First-principles data

Calculations on CdN6 in C2 (external pressure of 5 GPa) with HSE yield a computed energy gap of 2.7 eV.
Calculations on MgZnSiO4 in Imma with AK13 yield a conduction-band effective mass of 0.40 m0.
With HSE, we obtain for PtAg5 in P-6m2 (remark: doubtful: it includes the strain energy of another functional's geometry) an energy difference ΔE with respect to the P-62m phase of -4.39 meV/atom.
Calculations on SnSc4Te7 in P-3m1 with HSE yield a computed lowest direct band-gap energy E_dir of 1.325 eV.
With HSE, we obtain for zinc gallium selenide in P-42m a lattice constant a of 5.474 Å, a length of lattice vector c of 5.668 Å, a calculated density of 5.091 g cm⁻³ and a mean distance to the closest neighbouring atom of 2.438 Å. Measurements on ZnGa2Se4 (phase not stated) find a density of 5.21 g/cm³ (structure assignment uncertain).
With optPBE-vdW, we obtain for PtNO2F6 in Cmmm a magnetization M of 0.1 μ_B/atom.
With GGA-PBEsol, we obtain for MgCoGe in P4/nmm (-0.75% (001) biaxial strain) a V/N of 15 Å³/atom.
Calculations on Hf3NbC2N2 in P-6m2 with SevenNet-l3i5 (machine-learned potential) yield a softest optical mode frequency at q = 0 (negative if unstable) of 87.07 cm-1.
With GGA-PBEsol, we obtain for RaS2 in C2/c (+1.6% biaxial strain in the (001) plane, other dimensions held) (remark: without LO-TO splitting) a highest optical phonon frequency at Γ of 456 cm-1.
With GGA-PBEsol, we obtain for Zr2Ta2Pt in I4/mmm a mean density of states in a window of roughly ±0.2 eV centred on EF of 0.926 states/eV per atom, a shear modulus (VRH average) of 61.26 GPa, a VRH Young's modulus of 164.3 GPa, a C11 of 248.9 GPa, a C12 of 134.2 GPa and a C13 of 138.8 GPa.
With PET-OMat-S (machine-learned potential), we obtain for W2IrNi in Pmm2 (uniaxially strained by +1.5% along [100]) a V/N of 15 Å³/atom.
With GGA-PBEsol, we obtain for Na2GeN2 in I4/mmm (+0.75% (100) biaxial strain) a total energy per atom referenced to zero strain of 0.660 meV/atom and a mean in-plane stress σ∥ (positive = tensile) of 0.859 GPa.